Task: estimate the GW (G₀W₀@PBEsol) result for AgHS (Aem2) (-0.75% biaxial strain in the (100) plane).
Answer: calculated E_gap 3.1 eV